Within PBEsol, the band of the symmetric Si-H stretch of SiH2 bonded to two Si (one mode per cell) at the reacting site after the step Si2H6(g) → Si2H5* + H* (at the two atoms of one dimer (bare Si and bare Si)) on otherwise H-covered Si(001)-2×1 (2.4 nm² cell) (remark: the product may have lower forms) is found to have a harm. freq. of 2108 cm⁻¹.
Within PBEsol, the band of the rock of CH3 bonded to N (mixed with the rock of CH3 bonded to C; the higher in wavenumber of 2 such; 2 modes per cell) at the reacting site after the step N-H* + Hf(NEtMe)4 → N-Hf(NEtMe)3* + HNEtMe on α-cristobalite SiO2(101) with 4.9 NH2 per nm² (1.6 nm² cell) (remark: such values missed their lab check in r2SCAN+rVV10; one of several forms of this termination; the product may have lower forms) is found to have an intensity-weighted average harmonic wavenumber of 1196 cm⁻¹.
The band of the antisymmetric C-H stretch of CH3 bonded to Si (the lower in wavenumber of 2 such; 2 modes per cell) at the reacting site after the step SiMe3(NMe2) → SiMe3* + NMe2* on bare α-Al2O3(0001) (1.4 nm² cell) was studied in rev-vdW-DF2 (remark: such values missed their lab check in r2SCAN+rVV10; the product may have lower forms), where its intensity-weighted average harmonic wavenumber equals 3002 cm⁻¹.
A nearest-neighbor N_i–H_i pair in 4H-SiC (4H polytype, charge +1, Cs symmetry, local vibrational mode: the highest of 5, mainly a stretch of C-H) was studied in r2SCAN, where its harm. freq. equals 2993 cm⁻¹, its harmonic vibrational frequency of the deuterated defect (H → D) equals 2190 cm⁻¹ and its harmonic vibrational frequency with carbon-13 substituted for carbon-12 at a neighbouring site 1.09 Å from the defect's hydrogen atom equals 2985 cm⁻¹.
A loss peak (mostly the O-H stretch of hydrogen-bonded OH bonded to two Hf; the lower in wavenumber of 2 such) in the infrared difference spectrum (after less before, reacting groups only, field normal to the surface, 20 cm-1 line width) of the step (O)2HfCl2* + H2O → (O)2HfCl(OH)* + HCl (earlier: HfCl4 binds at O-H and loses Cl as HCl, then the grafted group loses Cl as HCl to another O-H) on (-111) facet of monoclinic HfO2 hydroxylated to 2.3 terminal and 2.3 bridging OH sites per nm² (slab model with a cell area of 1.3 nm²) was studied in r2SCAN+rVV10 (remark: such values missed their lab check in r2SCAN+rVV10; the product may have lower forms), where its harm. freq. equals 3220 cm⁻¹.
Within rev-vdW-DF2, the band of the N-H stretch of weakly hydrogen-bonded NH bonded to two Si (mixed with the antisymmetric N-H stretch of NH2 bonded to Hf and Si; one mode per cell) at the reacting site after the step N-H* + Hf(NEtMe)4 → N-Hf(NEtMe)3* + HNEtMe on β-Si3N4(0001) with surface densities of 6.0 nm⁻² for NH2 and 6.0 nm⁻² for NH (slab model with a cell area of 1.5 nm²) (remark: such values missed their lab check in r2SCAN+rVV10; the product may have lower forms) is found to have a harm. freq. of 3409 cm⁻¹.